α-PbO2-type MnF2: calculated and measured properties

Density. Experiment gives 3.99 g/cm³ (orthorhombic high-pressure phase (II), X-ray density, X-ray diffraction). Calculations give 3.99 g/cm³ with r2SCAN+U, 4.03 g/cm³ with DFT (r2SCAN), 3.94 g/cm³ with hybrid DFT (HSE06), 4.04 g/cm³ with r2SCAN+U+rVV10, 4.04 g/cm³ with r2SCANh and 4.09 g/cm³ with r2SCAN+rVV10.